According to LAK on r2SCAN geometries, an O atom (bonded to 1 In, 1 Ga and 1 Zn; 2.94 Å from the defect) at an O vacancy holding one H (charge +1; as H on metal; the missing O was bonded to 1 In, 1 Ga and 1 Zn; nearest metals Zn at 1.9 Å, In at 2.2 Å, Zn at 2.7 Å, Ga at 2.9 Å and In at 3.2 Å) in low-density amorphous InGaZnO4 (5.24 g/cm³) (remark: such values missed their lab check; a learned potential made the glass) has a ¹⁷O C_Q of 5.28 MHz.